compound, space group, system, theory, a-axis length [Å], lattice parameter c [Å], mean dopant-site bond length (CN = 6) [Å], volume change per atom [%]
nickel oxide, #166, "O-site Ge, 1 of 32 replaced", GGA-PBEsol, 2.949, 7.106, 2.169, 2.070